{"formula": "cubic aluminum (Al)", "sg": "Fm-3m", "case": "(001) face, 8.1 Å film", "xc": "RPBE", "density of states within about 0.2 eV of the Fermi level [states/eV per atom]": 0.442}